gaseous RuF2(CO)4⁻, doublet, in loosely held pieces, anion of: tetracarbonyldifluororuthenium by ωB97X-D3(BJ) -> minimum Ru-F distance 2.016 angstrom, minimum Ru-C distance 1.859 angstrom